Computed values

Calculations on Sc5SbTe5 (C2/m) with rev-vdW-DF2 yield a volume of 27 Å³ per atom.

With r2SCAN+rVV10, we obtain for ScNbN$_2$ (scandium niobium nitride) (P6$_3$/mmc) a bulk modulus of 284 GPa.

With r²SCAN, we obtain for ZnGeN$_2$ (I$\bar{4}$2d) an electronic permittivity by r2SCAN of 5.65.

With r2SCAN+rVV10, we obtain for CuGaSnS$_4$ (copper gallium tin sulfide) (Imma) a bulk modulus of 89 GPa.

Calculations on AuSb (gold antimonide) (Fm$\bar{3}$m) with r²SCAN yield a density of 11.43 g/cm³, an energy above competing phases of 27 meV/atom, a cohesive energy of 3.00 eV/atom and a states at Fermi level of 0.47 per eV per atom.

Calculations on antiperovskite Fe$_3$NiN with r2SCAN+DMFT at 600 K with a fixed double counting yield a magnetic ions' share of the states at the poorer edge of the gap by DMFT, taken as 0 if there is no gap or a wide band sets it of 0.00 % and a mean lasting moment of the Fe atoms by DMFT of 1.43 μB.

With r²SCAN, we obtain for the (100) face of Cu$_2$GeSe$_2$S (Cmc2$_1$) a surface energy of 0.2 J/m².

With HSE06, we obtain for Cu$_3$PSe$_3$S (Cm) a theoretical band gap of 1.5 eV.

Calculations on ZrNiSn half-Heusler with the relaxation of a second structure type (r2SCAN) yield a theoretical change of the functional's gap to the PbFCl-type form of -0.61 eV and a change of volume to the PbFCl-type form of -1.6 %.

Calculations on LiCu2SbS4 (I-4) with r2SCAN+rVV10 yield an energy of formation of -0.5 eV per atom.

Calculations on half-Heusler NbRuSb (F-43m) with the RPA on a second structure type (on r2SCAN's orbitals) yield a relative energy of the PbFCl-type form by the RPA of 240 meV per atom and an absolute RPA energy difference from the PbFCl-type form of 240 meV per atom.

With r2SCAN+rVV10, we obtain for KSnCl$_3$ (potassium tin chloride) (Pm$\bar{3}$m) a shear modulus of 9 GPa and a Young's modulus of 25 GPa.